Relaxed structures from a DFT study of interstitial H in amorphous In-Sn-Zn oxide (In:Sn:Zn = 1:1:1)

They can include metastable forms and reference structures, such as a clean host or a free molecule. Learned potentials proposed many of the starting structures, and made any amorphous part.

A periodic cell (HIn20O90Sn20Zn20, charge +1), relaxed in r2SCAN:
151
Lattice="12.3231 0 0 0 12.3231 0 0 0 12.3231" pbc="T T T"
O 0.799 10.527 0.128
O 10.401 10.768 0.075
Zn 8.678 11.762 0.33
Zn 2.541 11.364 0.442
In 5.432 5.192 0.567
Zn 10.441 1.981 0.682
O 7.709 4.819 0.77
O 2.213 1.159 0.915
O 5.373 3.142 0.865
O 10.726 5.965 1.044
In 7.362 2.697 1.104
O 5.689 7.315 1.076
O 8.641 8.289 1.107
O 2.514 8.381 1.093
O 11.878 0.296 1.245
H 11.143 6.836 1.242
O 8.843 1.191 1.383
In 4.342 1.36 1.362
O 2.63 4.745 1.404
O 11.8 8.509 1.411
O 6.25 0.537 1.547
Sn 11.716 10.592 1.655
O 11.637 3.011 1.757
In 8.755 6.303 1.866
In 5.764 10.693 1.913
O 3.724 11.182 1.918
O 7.939 11 2.018
Sn 0.736 1.651 2.212
In 2.204 6.649 2.28
Zn 11.431 4.74 2.585
O 4.99 5.271 2.731
Zn 8.615 9.351 2.921
Sn 7.665 0.487 3.032
Sn 5.585 7.319 3.168
O 10.5 10.293 3.224
O 7.358 2.696 3.322
In 3.314 3.916 3.346
O 0.143 6.336 3.313
O 6.465 9.152 3.271
Zn 2.817 9.938 3.294
O 0.767 10.087 3.259
O 4.085 1.851 3.388
O 7.363 6.211 3.443
O 3.685 8.05 3.425
O 1.399 3.032 3.541
O 9.704 4.783 3.581
O 9.584 7.579 3.648
In 11.564 8.241 3.559
O 0.496 0.623 3.987
O 6.093 12.004 4.145
O 9.162 0.779 4.248
In 6.214 4.394 4.223
O 2.529 5.728 4.152
In 9.193 2.937 4.607
In 11.886 11.186 4.679
O 3.268 11.258 4.736
Sn 4.426 0.606 4.96
Zn 0.748 5.536 4.987
Sn 8.931 6.131 5.019
O 5.45 6.618 5.134
Zn 6.461 10.243 5.071
O 4.378 3.979 5.223
Sn 0.749 2.211 5.324
O 11.107 2.588 5.312
O 8.322 10.518 5.337
O 7.709 4.548 5.647
In 3.367 7.033 5.556
O 11.434 8.825 5.598
O 2.287 8.876 5.729
O 2.827 1.612 5.999
O 0.97 4.062 6.109
O 8.082 7.673 6.053
O 5.198 9.185 6.061
In 8.906 0.109 6.234
O 10.78 11.406 6.342
O 5.628 1.842 6.436
O 10.283 5.6 6.429
In 9.508 9.257 6.456
Sn 3.456 10.287 6.53
O 8.679 2.211 6.571
Zn 0.641 8.302 6.602
O 4.839 11.749 6.693
O 1.478 6.487 6.752
Sn 6.157 7.546 6.806
O 0.332 1.221 7.039
Sn 4.004 3.07 6.978
Zn 10.799 2.235 7.232
In 7.165 3.41 7.461
O 4.269 6.983 7.575
O 2.071 11.438 7.736
O 7.582 11.992 7.785
O 5.248 4.145 8.047
Sn 1.081 4.859 8.033
Sn 5.735 0.477 8.146
Sn 1.983 1.113 8.127
O 2.314 3.226 8.138
O 6.809 6.326 8.299
O 7.021 9.041 8.251
Zn 11.132 11.525 8.251
O 11.597 3.643 8.413
Sn 10.207 5.259 8.426
O 3.45 9.411 8.419
O 9.707 10.036 8.424
O 10.126 0.865 8.463
O 0.793 8.738 8.478
O 3.957 1.365 8.62
O 9.644 7.254 8.715
Zn 2.484 7.52 8.678
O 8.526 4.122 8.862
O 12.031 6.105 8.999
Zn 11.382 8.147 9.149
Zn 5.202 9.348 9.145
O 6.694 1.928 9.208
Sn 7.972 10.703 9.305
O 2.49 5.682 9.4
In 4.863 5.788 9.392
Sn 1.856 10.284 9.449
Sn 7.816 7.599 9.482
O 5.853 11.183 9.514
O 12.27 10.955 9.695
In 8.806 1.554 9.889
O 1.133 1.212 9.998
Zn 12.073 2.689 10.125
O 5.46 7.826 10.285
O 10.056 4.918 10.557
Zn 5.289 2.679 10.657
O 2.281 8.634 10.7
O 8.198 9.214 10.726
O 6.064 4.547 10.764
O 2.905 11.375 10.815
O 8.373 12.02 10.76
O 3.409 3.291 11.023
Sn 8.093 4.663 10.951
Zn 2.748 1.474 11.072
O 11.439 8.056 11.12
O 10.813 1.567 11.151
O 0.561 4.084 11.162
O 7.913 6.648 11.195
Zn 4.924 11.463 11.192
In 11.671 5.807 11.312
In 11.877 12.113 11.32
O 8.273 2.752 11.495
O 4.626 0.974 11.594
Sn 2.352 4.84 11.621
O 3.962 6.064 11.612
In 4.122 8.175 11.972
Zn 9.848 8.894 11.978
Sn 0.884 8.442 12.18
O 1.084 6.426 12.306
Zn 7.026 8.372 12.277
O 5.498 9.876 12.28

A periodic cell (HIn20O90Sn20Zn20, charge +1), relaxed in HSE06:
151
Lattice="12.3231 0 0 0 12.3231 0 0 0 12.3231" pbc="T T T"
O 0.783 10.508 0.143
O 10.398 10.764 0.096
Zn 8.661 11.748 0.332
Zn 2.529 11.361 0.468
In 5.453 5.2 0.558
O 7.728 4.876 0.724
Zn 10.496 1.899 0.755
O 5.454 3.135 0.794
O 2.237 1.135 0.981
In 7.445 2.784 1.093
O 10.725 5.949 1.056
O 5.688 7.307 1.075
O 2.484 8.324 1.097
O 8.62 8.279 1.081
H 11.152 6.811 1.248
O 11.898 0.268 1.293
O 8.805 1.202 1.357
In 4.363 1.416 1.351
O 11.796 8.5 1.422
O 2.546 4.708 1.471
O 6.187 0.473 1.562
Sn 11.72 10.571 1.668
O 11.671 2.974 1.809
In 8.761 6.322 1.869
In 5.745 10.658 1.862
O 3.709 11.069 1.925
O 7.916 11.012 2.018
Sn 0.763 1.62 2.26
In 2.199 6.63 2.311
Zn 11.425 4.727 2.596
O 4.987 5.248 2.716
Zn 8.601 9.358 2.892
Sn 7.612 0.507 3.001
Sn 5.581 7.311 3.15
O 6.441 9.15 3.246
O 10.489 10.279 3.215
O 7.357 2.717 3.281
O 0.145 6.345 3.33
Zn 2.807 9.936 3.336
O 0.737 10.085 3.28
O 4.113 1.863 3.388
In 3.305 3.912 3.392
O 7.36 6.206 3.427
O 3.684 8.019 3.421
O 1.423 2.991 3.587
O 9.696 4.764 3.591
O 9.58 7.556 3.644
In 11.546 8.236 3.565
O 0.489 0.615 4.024
O 9.104 0.791 4.217
In 6.218 4.397 4.207
O 2.533 5.724 4.179
O 6.12 12.063 4.208
In 9.189 2.925 4.615
In 11.845 11.192 4.671
O 3.292 11.273 4.759
Sn 4.431 0.622 4.973
Zn 0.75 5.555 5.016
Sn 8.923 6.115 5.013
Zn 6.452 10.256 5.03
O 5.459 6.644 5.112
O 4.407 3.973 5.226
Sn 0.734 2.218 5.348
O 11.096 2.565 5.321
O 8.319 10.494 5.332
In 3.376 7.053 5.542
O 7.711 4.528 5.625
O 11.427 8.846 5.596
O 2.32 8.902 5.727
O 2.854 1.63 6.008
O 0.939 4.065 6.128
O 8.09 7.66 6.054
O 5.214 9.215 6.07
In 8.856 0.089 6.18
O 10.754 11.46 6.328
O 10.273 5.593 6.413
In 9.504 9.252 6.45
O 5.641 1.852 6.454
Sn 3.474 10.308 6.55
O 8.68 2.185 6.568
Zn 0.664 8.336 6.583
O 1.474 6.501 6.74
O 4.831 11.779 6.715
Sn 6.154 7.565 6.783
O 0.36 1.234 7.049
Sn 4.035 3.078 6.983
Zn 10.796 2.224 7.247
In 7.182 3.394 7.457
O 4.28 7.003 7.526
O 2.096 11.454 7.756
O 7.584 12.015 7.782
O 5.279 4.168 8.024
Sn 1.119 4.87 8.032
Sn 2.013 1.127 8.115
O 2.343 3.243 8.115
Sn 5.743 0.497 8.153
O 6.804 6.387 8.287
O 7.016 9.05 8.257
Zn 11.096 11.544 8.253
O 11.606 3.651 8.423
Sn 10.242 5.258 8.4
O 3.45 9.429 8.427
O 9.662 10.07 8.388
O 10.162 0.912 8.546
O 0.818 8.758 8.46
O 3.973 1.385 8.623
O 9.716 7.275 8.645
Zn 2.508 7.54 8.667
O 8.517 4.203 8.82
O 12.063 6.086 8.995
O 6.716 1.933 9.211
Zn 11.468 8.094 9.168
Zn 5.205 9.331 9.161
Sn 7.95 10.714 9.287
O 2.538 5.699 9.361
In 4.863 5.807 9.36
Sn 7.914 7.62 9.396
Sn 1.855 10.296 9.456
O 5.854 11.19 9.502
O 12.272 10.963 9.69
In 8.798 1.533 9.925
O 1.163 1.216 9.965
Zn 12.085 2.651 10.124
O 5.312 7.791 10.283
O 10.029 5.008 10.518
Zn 5.289 2.697 10.723
O 6.047 4.577 10.743
O 2.239 8.658 10.718
O 8.209 9.21 10.681
O 2.888 11.375 10.831
O 8.36 12.002 10.758
Sn 8.073 4.699 10.882
Zn 2.757 1.447 11.056
O 3.389 3.275 11.1
O 7.863 6.675 11.102
O 11.437 8.04 11.132
O 10.847 1.533 11.209
O 0.562 4.072 11.162
Zn 4.908 11.453 11.177
In 11.671 5.775 11.316
In 11.852 12.065 11.333
O 8.286 2.809 11.456
O 4.621 0.962 11.606
Sn 2.333 4.803 11.709
O 3.912 6.028 11.711
In 4.078 8.145 11.982
Zn 9.84 8.895 11.967
Zn 7.009 8.327 12.21
Sn 0.868 8.421 12.193
O 5.483 9.844 12.246
O 1.061 6.408 12.292

A periodic cell (HIn20O90Sn20Zn20, charge -1), relaxed in r2SCAN:
151
Lattice="12.3231 0 0 0 12.3231 0 0 0 12.3231" pbc="T T T"
O 1.088 6.397 0.06
O 0.827 10.548 0.072
O 10.459 10.806 0.107
Zn 8.716 11.68 0.339
Zn 2.575 11.342 0.426
In 5.426 5.185 0.554
O 7.621 5.085 0.681
Zn 10.427 2.179 0.821
O 5.67 3.107 0.829
O 2.365 1.126 0.931
O 10.611 5.777 1.077
O 5.662 7.341 1.073
O 2.491 8.332 1.099
O 8.582 8.374 1.092
In 7.74 3.026 1.24
O 11.968 0.326 1.304
O 8.746 1.078 1.313
In 4.447 1.494 1.325
O 11.667 8.611 1.34
O 2.682 4.693 1.434
H 9.535 3.471 1.514
O 6.016 0.274 1.742
Sn 11.861 10.638 1.708
O 11.896 3.058 1.764
In 8.848 6.426 1.835
In 5.721 10.51 1.823
O 3.679 10.913 1.879
O 7.907 10.943 2.033
Sn 0.899 1.668 2.194
In 2.16 6.609 2.286
Zn 11.429 4.802 2.516
O 5.066 5.213 2.736
Sn 7.612 0.481 2.922
Zn 8.654 9.416 3.025
Sn 5.615 7.27 3.145
O 0.83 9.89 3.153
O 10.552 10.498 3.241
O 0.178 6.414 3.318
O 6.412 9.13 3.285
Zn 2.779 9.863 3.303
O 4.207 1.873 3.409
O 7.408 2.673 3.394
In 3.386 3.926 3.387
O 7.447 6.194 3.433
O 3.706 7.958 3.433
O 1.541 2.992 3.604
O 9.619 7.662 3.633
In 11.634 8.361 3.583
O 9.841 4.772 3.748
O 0.654 0.588 3.942
O 9.184 0.729 4.144
O 2.538 5.686 4.173
In 6.267 4.41 4.277
O 6.412 12.217 4.531
In 11.12 12.159 4.464
In 9.244 2.966 4.663
O 3.495 11.228 4.688
Sn 4.53 0.636 4.999
Zn 0.731 5.566 4.973
Sn 9.006 6.165 5.032
Zn 6.406 10.215 4.996
O 5.506 6.603 5.121
O 11.135 2.128 5.199
O 8.307 10.378 5.177
Sn 0.867 2.187 5.335
O 4.425 3.984 5.269
In 3.395 7.037 5.523
O 7.756 4.534 5.681
O 11.344 8.498 5.688
O 2.32 8.9 5.708
O 2.888 1.618 6.012
In 8.515 0.034 6.068
O 0.765 4.057 6.085
O 8.122 7.666 6.078
O 5.207 9.195 6.069
O 10.527 11.49 6.309
O 10.275 5.436 6.433
In 9.574 9.298 6.418
O 5.662 1.868 6.523
Sn 3.47 10.31 6.532
O 8.71 2.123 6.553
Zn 0.669 8.341 6.563
O 1.537 6.478 6.72
Sn 6.184 7.555 6.797
O 4.812 11.794 6.779
O 0.371 1.204 7.031
Sn 4.044 3.089 7.026
Zn 10.81 2.111 7.243
In 7.196 3.383 7.476
O 4.297 6.992 7.527
O 2.099 11.45 7.752
O 7.54 12.015 7.814
O 5.292 4.193 8.043
Sn 1.091 4.87 8
O 2.3 3.243 8.071
Sn 5.703 0.502 8.241
Sn 1.981 1.107 8.165
O 7.005 9.074 8.231
Zn 11.032 11.544 8.216
O 6.853 6.384 8.309
O 11.595 3.581 8.403
Sn 10.26 5.217 8.424
O 0.83 8.749 8.45
O 3.448 9.416 8.421
O 9.65 10.064 8.396
O 9.76 7.265 8.595
Zn 2.517 7.526 8.646
O 10.254 0.943 8.686
O 3.933 1.416 8.674
O 8.538 4.131 8.85
O 12.075 6.071 8.92
O 6.718 1.94 9.234
Zn 11.511 8.016 9.159
Zn 5.204 9.339 9.157
Sn 7.963 10.735 9.327
O 2.534 5.685 9.371
In 4.874 5.83 9.381
Sn 7.987 7.677 9.36
Sn 1.839 10.291 9.464
O 5.846 11.184 9.535
O 12.265 11.033 9.653
O 1.16 1.267 10.023
In 8.836 1.596 9.999
Zn 12.033 2.688 10.146
O 5.31 7.807 10.274
O 10.054 4.999 10.513
O 6.045 4.617 10.729
O 2.227 8.654 10.721
O 8.218 9.242 10.686
Zn 5.468 2.703 10.836
O 2.929 11.424 10.781
O 8.363 12.037 10.779
Sn 8.073 4.757 10.898
Zn 2.842 1.46 11.025
O 0.543 4.115 11.143
O 7.915 6.738 11.07
O 11.453 7.992 11.11
O 3.472 3.281 11.161
Zn 4.935 11.455 11.219
O 10.813 1.637 11.308
In 11.82 12.133 11.333
O 8.142 2.852 11.451
O 4.723 0.978 11.582
Sn 2.336 4.821 11.646
In 11.573 5.752 11.596
O 3.925 6.045 11.667
In 4.067 8.156 11.978
Zn 7.041 8.316 12.17
Sn 0.843 8.424 12.22
Zn 9.998 8.864 12.173
O 5.506 9.825 12.176

A periodic cell (HIn20O90Sn20Zn20, charge -1), relaxed in HSE06:
151
Lattice="12.3231 0 0 0 12.3231 0 0 0 12.3231" pbc="T T T"
O 1.069 6.388 0.059
O 0.817 10.528 0.091
O 10.458 10.799 0.131
Zn 8.71 11.674 0.341
Zn 2.562 11.339 0.449
In 5.467 5.191 0.541
O 7.64 5.091 0.647
Zn 10.446 2.153 0.821
O 5.7 3.11 0.811
O 2.38 1.118 0.984
O 10.606 5.769 1.093
O 5.672 7.335 1.071
O 2.478 8.293 1.1
O 8.583 8.356 1.083
In 7.768 3.034 1.21
O 11.998 0.297 1.32
O 8.729 1.078 1.308
In 4.464 1.516 1.326
O 11.667 8.607 1.346
H 9.546 3.481 1.489
O 2.581 4.667 1.512
Sn 11.869 10.621 1.725
O 5.997 0.264 1.752
O 11.891 3.017 1.812
In 8.845 6.421 1.835
In 5.713 10.504 1.806
O 3.679 10.864 1.878
O 7.891 10.951 2.035
Sn 0.905 1.646 2.224
In 2.156 6.609 2.319
Zn 11.418 4.787 2.529
O 5.058 5.206 2.719
Sn 7.596 0.489 2.915
Zn 8.647 9.417 3.014
Sn 5.61 7.265 3.132
O 0.822 9.863 3.154
O 10.556 10.501 3.24
O 0.185 6.417 3.329
O 6.396 9.126 3.265
Zn 2.775 9.87 3.331
O 4.226 1.883 3.411
O 7.418 2.679 3.364
In 3.379 3.925 3.418
O 7.442 6.19 3.415
O 3.706 7.943 3.427
O 1.558 2.953 3.632
O 9.617 7.647 3.639
In 11.625 8.347 3.586
O 9.832 4.76 3.767
O 0.62 0.588 3.962
O 9.164 0.73 4.141
In 6.274 4.404 4.242
O 2.55 5.688 4.195
O 6.401 12.231 4.518
In 11.093 12.163 4.462
In 9.235 2.958 4.66
O 3.496 11.247 4.707
Sn 4.53 0.645 5
Zn 0.741 5.581 4.992
Sn 8.991 6.155 5.032
Zn 6.406 10.228 4.969
O 5.514 6.632 5.1
O 11.123 2.132 5.216
O 8.307 10.39 5.179
Sn 0.849 2.192 5.349
O 4.456 3.981 5.259
In 3.404 7.057 5.516
O 7.742 4.534 5.66
O 11.354 8.535 5.68
O 2.347 8.922 5.715
O 2.899 1.629 6.01
In 8.517 0.039 6.074
O 0.756 4.058 6.095
O 8.128 7.669 6.073
O 5.223 9.225 6.077
O 10.517 11.511 6.305
O 10.252 5.455 6.437
In 9.579 9.31 6.396
O 5.665 1.866 6.516
O 8.689 2.127 6.537
Sn 3.486 10.326 6.545
Zn 0.684 8.371 6.561
O 1.533 6.494 6.696
Sn 6.187 7.574 6.773
O 4.807 11.815 6.782
O 0.394 1.217 7.037
Sn 4.067 3.089 7.008
Zn 10.818 2.119 7.255
In 7.211 3.39 7.468
O 4.312 7.015 7.486
O 2.121 11.467 7.771
O 7.528 12.007 7.803
O 2.329 3.263 8.037
O 5.311 4.191 8.018
Sn 1.134 4.892 7.983
Sn 2.011 1.124 8.147
Sn 5.711 0.511 8.231
O 6.996 9.071 8.239
Zn 11.009 11.547 8.23
O 6.842 6.421 8.289
O 11.594 3.585 8.417
Sn 10.284 5.22 8.417
O 3.447 9.438 8.427
O 9.619 10.071 8.368
O 0.84 8.769 8.451
O 9.79 7.265 8.593
O 10.22 0.947 8.675
O 3.953 1.433 8.663
Zn 2.542 7.556 8.654
O 8.532 4.192 8.826
O 12.101 6.055 8.892
O 6.735 1.937 9.222
Zn 11.552 7.986 9.178
Zn 5.206 9.32 9.165
O 2.58 5.706 9.312
In 4.872 5.825 9.334
Sn 8.021 7.679 9.319
Sn 7.943 10.727 9.311
Sn 1.839 10.306 9.471
O 5.843 11.189 9.522
O 12.273 11.052 9.665
O 1.198 1.286 9.986
In 8.826 1.567 10.008
Zn 12.066 2.677 10.148
O 5.192 7.769 10.259
O 10.043 5.056 10.499
O 6.031 4.62 10.71
O 2.205 8.678 10.737
O 8.206 9.232 10.653
Zn 5.449 2.709 10.848
O 2.914 11.426 10.8
O 8.363 12.014 10.767
Sn 8.064 4.769 10.855
Zn 2.844 1.443 11.031
O 7.855 6.737 11.012
O 11.463 7.976 11.125
O 3.446 3.268 11.235
O 0.543 4.112 11.178
Zn 4.924 11.447 11.203
O 10.842 1.601 11.309
O 8.179 2.877 11.419
In 11.806 12.094 11.362
O 4.723 0.973 11.595
In 11.563 5.733 11.62
Sn 2.317 4.784 11.765
O 3.886 6.008 11.767
In 4.048 8.124 11.991
Zn 7.046 8.309 12.149
Sn 0.842 8.409 12.229
Zn 10.021 8.852 12.197
O 5.492 9.805 12.168

A periodic cell (HIn20O90Sn20Zn20, charge +1), relaxed in r2SCAN:
151
Lattice="12.3231 0 0 0 12.3231 0 0 0 12.3231" pbc="T T T"
O 10.431 10.766 0.032
O 1.097 6.422 0.059
O 0.818 10.534 0.101
Zn 8.754 11.664 0.385
Zn 2.54 11.322 0.504
Zn 10.183 2.162 0.622
In 5.3 5.058 0.601
O 7.636 4.936 0.783
O 2.19 1.16 0.912
O 5.52 3.046 1.006
O 10.496 5.662 1.072
O 5.656 7.264 1.074
O 2.505 8.39 1.101
O 8.602 8.401 1.128
O 11.871 0.272 1.222
O 8.596 1.21 1.176
H 7.72 4.127 1.313
O 2.777 4.749 1.336
O 11.782 8.565 1.389
In 4.221 1.427 1.453
O 6.064 0.445 1.589
Sn 11.746 10.601 1.649
O 11.492 2.951 1.795
In 8.823 6.459 1.907
In 5.747 10.656 1.956
O 3.7 11.163 1.977
O 7.901 11.079 2.069
Sn 0.647 1.657 2.187
In 2.154 6.626 2.231
Zn 11.319 4.749 2.563
O 4.998 5.247 2.768
Sn 7.597 0.692 2.953
Zn 8.611 9.501 3.063
Sn 5.59 7.303 3.161
O 10.52 10.31 3.213
O 0.118 6.321 3.296
O 6.448 9.154 3.303
Zn 2.813 9.919 3.347
O 0.783 10.081 3.265
In 3.306 3.954 3.374
O 7.373 6.209 3.435
O 3.689 8.046 3.428
O 4.09 1.911 3.476
O 7.374 2.69 3.493
O 1.397 3.029 3.489
In 11.538 8.217 3.509
O 9.688 4.777 3.701
O 9.556 7.62 3.705
O 0.509 0.614 3.968
O 9.185 0.76 4.137
O 2.503 5.749 4.113
In 6.266 4.345 4.178
O 6.147 12.094 4.218
In 9.237 2.905 4.6
In 11.898 11.162 4.677
O 3.294 11.276 4.771
Sn 4.45 0.619 4.995
Zn 0.728 5.531 4.96
Sn 8.908 6.125 5.058
O 5.45 6.691 5.148
Zn 6.465 10.28 5.064
Sn 0.78 2.201 5.294
O 11.152 2.585 5.308
O 4.391 4.108 5.253
O 8.359 10.448 5.275
In 3.372 7.049 5.522
O 11.454 8.839 5.579
O 7.62 4.623 5.73
O 2.318 8.906 5.747
O 2.871 1.64 6.036
In 8.882 0.075 6.113
O 1.051 4.056 6.076
O 8.093 7.678 6.1
O 5.233 9.254 6.125
O 10.777 11.426 6.33
O 10.281 5.582 6.44
O 5.624 1.925 6.504
In 9.536 9.241 6.493
O 8.714 2.176 6.554
Zn 0.657 8.314 6.589
Sn 3.476 10.311 6.568
O 1.518 6.5 6.711
O 4.827 11.813 6.738
Sn 6.171 7.578 6.824
Sn 3.996 3.17 6.934
O 0.384 1.226 7.02
Zn 10.846 2.215 7.21
In 7.192 3.404 7.43
O 4.285 6.998 7.6
O 2.12 11.48 7.784
O 7.606 12.029 7.759
Sn 1.087 4.877 7.995
Sn 2.014 1.156 8.141
Sn 5.764 0.506 8.167
O 2.356 3.258 8.156
O 5.205 4.093 8.225
Zn 11.16 11.508 8.237
O 7.044 9.08 8.271
O 11.63 3.634 8.406
Sn 10.244 5.269 8.426
O 6.829 6.379 8.356
O 9.681 10.112 8.43
O 10.227 0.874 8.481
O 0.836 8.767 8.471
O 3.473 9.444 8.459
O 9.698 7.308 8.663
Zn 2.493 7.54 8.669
O 3.995 1.383 8.761
O 8.553 4.087 8.855
O 12.057 6.115 8.886
O 6.739 1.959 9.209
Zn 11.498 8.039 9.181
Zn 5.237 9.373 9.151
Sn 7.981 10.786 9.338
O 2.461 5.692 9.406
In 4.917 5.927 9.442
Sn 7.913 7.674 9.474
Sn 1.878 10.322 9.488
O 5.872 11.215 9.523
O 12.301 11.001 9.71
In 8.923 1.644 9.808
O 1.165 1.259 10.006
Zn 5.028 2.943 10.008
Zn 12.108 2.726 10.135
O 5.455 7.891 10.34
O 10.048 5.015 10.511
O 2.282 8.679 10.727
O 8.222 9.285 10.741
O 6.066 4.558 10.786
O 8.233 12.182 10.826
Sn 8.083 4.718 10.922
O 2.936 11.485 10.862
Zn 2.851 1.393 11.056
O 3.404 3.255 11.068
O 11.442 7.996 11.139
O 10.816 1.624 11.163
O 0.505 4.122 11.229
O 7.924 6.699 11.19
Zn 4.935 11.416 11.219
In 11.891 12.173 11.332
O 8.363 2.815 11.457
Sn 2.323 4.866 11.54
O 4.87 0.978 11.615
In 11.541 5.771 11.646
O 3.964 6.054 11.555
In 4.118 8.159 12.021
Zn 9.889 8.862 12.04
Sn 0.867 8.439 12.19
In 6.788 1.722 12.296
Zn 7.008 8.359 12.277
O 5.488 9.868 12.318

A periodic cell (HIn20O90Sn20Zn20, charge +1), relaxed in HSE06:
151
Lattice="12.3231 0 0 0 12.3231 0 0 0 12.3231" pbc="T T T"
In 6.774 1.77 0.013
O 1.08 6.416 0.042
O 0.808 10.524 0.115
O 10.43 10.762 0.06
Zn 8.737 11.661 0.377
Zn 2.53 11.331 0.51
In 5.331 5.076 0.59
Zn 10.242 2.078 0.683
O 7.649 4.946 0.747
O 2.199 1.151 0.961
O 5.501 3.07 1.019
O 10.492 5.662 1.099
O 5.653 7.264 1.073
O 2.492 8.349 1.099
O 8.589 8.381 1.109
O 8.58 1.215 1.168
O 11.883 0.26 1.251
H 7.752 4.141 1.27
O 2.706 4.736 1.371
O 11.801 8.564 1.411
In 4.222 1.442 1.464
O 6.055 0.457 1.605
Sn 11.755 10.588 1.662
O 11.524 2.93 1.832
In 8.815 6.461 1.909
In 5.742 10.65 1.923
O 3.706 11.126 1.971
O 7.879 11.088 2.061
Sn 0.667 1.639 2.223
In 2.137 6.613 2.242
Zn 11.303 4.741 2.587
O 4.995 5.25 2.754
Sn 7.582 0.692 2.955
Zn 8.595 9.499 3.035
Sn 5.579 7.304 3.152
O 10.514 10.295 3.205
O 0.123 6.334 3.313
O 6.428 9.157 3.28
O 0.768 10.112 3.275
In 3.305 3.961 3.38
O 7.363 6.207 3.424
O 3.688 8.044 3.424
Zn 2.812 9.936 3.368
O 4.097 1.912 3.483
O 7.38 2.684 3.491
O 1.421 3.002 3.521
In 11.515 8.209 3.514
O 9.674 4.757 3.726
O 9.548 7.594 3.709
O 0.499 0.62 3.994
O 9.162 0.756 4.133
In 6.274 4.338 4.145
O 2.515 5.756 4.122
O 6.156 12.122 4.24
In 9.236 2.889 4.611
In 11.866 11.18 4.662
O 3.318 11.286 4.79
Sn 4.456 0.629 5.004
Zn 0.746 5.553 4.981
Zn 6.457 10.286 5.039
Sn 8.892 6.109 5.065
O 5.445 6.728 5.136
O 4.414 4.105 5.231
Sn 0.774 2.213 5.31
O 11.147 2.565 5.318
O 8.355 10.443 5.271
In 3.376 7.075 5.511
O 11.447 8.838 5.575
O 7.595 4.621 5.718
O 2.34 8.927 5.76
O 2.893 1.653 6.043
In 8.865 0.067 6.101
O 1.022 4.063 6.091
O 8.093 7.67 6.105
O 5.247 9.278 6.147
O 10.77 11.452 6.315
O 10.25 5.573 6.446
O 5.623 1.927 6.505
O 8.709 2.165 6.548
In 9.534 9.239 6.464
Zn 0.669 8.339 6.586
Sn 3.489 10.329 6.584
O 1.531 6.511 6.709
O 4.824 11.833 6.749
Sn 6.163 7.589 6.812
Sn 4.023 3.184 6.91
O 0.417 1.242 7.025
Zn 10.861 2.214 7.227
In 7.207 3.401 7.423
O 4.288 7.013 7.58
O 2.144 11.497 7.803
O 7.606 12.025 7.754
Sn 1.113 4.881 7.995
Sn 2.046 1.172 8.132
O 2.393 3.274 8.121
Sn 5.773 0.512 8.165
O 5.216 4.101 8.207
Zn 11.14 11.511 8.238
O 6.807 6.416 8.346
O 7.041 9.075 8.283
O 11.643 3.64 8.42
Sn 10.268 5.266 8.423
O 9.662 10.11 8.39
O 10.238 0.893 8.511
O 0.842 8.785 8.471
O 3.468 9.459 8.466
Zn 2.497 7.548 8.649
O 9.732 7.298 8.655
O 4.013 1.381 8.781
O 8.537 4.167 8.827
O 12.075 6.106 8.854
O 6.762 1.96 9.174
Zn 11.536 8.011 9.205
Zn 5.235 9.362 9.16
Sn 7.969 10.76 9.309
O 2.48 5.7 9.4
In 4.908 5.937 9.431
Sn 7.956 7.664 9.428
Sn 1.881 10.334 9.493
O 5.877 11.217 9.511
O 12.312 11.02 9.713
In 8.91 1.585 9.834
O 1.198 1.275 9.978
Zn 5.014 2.966 9.982
Zn 12.121 2.706 10.147
O 5.376 7.877 10.348
O 10.047 5.028 10.509
O 2.256 8.708 10.744
O 8.231 9.259 10.706
O 6.055 4.568 10.771
O 8.259 12.123 10.798
Sn 8.074 4.713 10.864
O 2.936 11.488 10.871
Zn 2.876 1.387 11.031
O 3.397 3.258 11.08
O 7.894 6.685 11.128
O 10.828 1.592 11.195
O 0.507 4.124 11.233
O 11.441 7.984 11.159
Zn 4.941 11.427 11.206
O 8.313 2.81 11.404
In 11.87 12.135 11.352
O 4.891 0.984 11.64
Sn 2.317 4.852 11.578
O 3.946 6.031 11.599
In 11.53 5.744 11.677
In 4.096 8.145 12.03
Zn 9.878 8.865 12.026
Zn 6.996 8.331 12.234
Sn 0.86 8.427 12.199
O 5.48 9.859 12.303
